{"formula": "α-cristobalite SiO2(101) surface with 4.9 single silanol groups per nm²", "case": "loss peak (mostly the O-H stretch of weakly hydrogen-bonded OH bonded to Si; the 2nd highest in wavenumber of 3 such) in the infrared difference spectrum (after less before, reacting groups only, field normal to the surface, 20 cm-1 line width) of the step O-MoOCl3* + H2O → O-MoOCl2(OH)* + HCl (earlier: MoOCl4 binds at O-H and loses Cl as HCl), cell area 1.6 nm²", "xc": "r²SCAN+rVV10", "remark": "such values missed their lab check in r2SCAN+rVV10; the product may have lower forms", "harmonic wavenumber [cm-1]": 3751}